{"formula": "S6TaTiW", "sg": "Cm, no. 8", "xc": "r²SCAN+D3(BJ)", "formation energy [eV per atom]": -1.19}